Crystal	Space group	System	Theory	Result	measured
ordered Ta0.5Nb1.5CN	C2/m	+3% biaxial strain in the (100) plane	SevenNet-0 (machine-learned potential)	energy relative to the unstrained cell 19.91 meV/atom; mean in-plane stress, positive in tension 9.508 GPa	-
L10 NiFe	P4/mmm	-	r2SCAN meta-GGA	net moment 1.79 μB/atom	Fe0.5Ni0.5 (alloy, Fm-3m): saturation moment per atom = 1.56 μB (single crystal, 300 K, disordered, volume magnetization)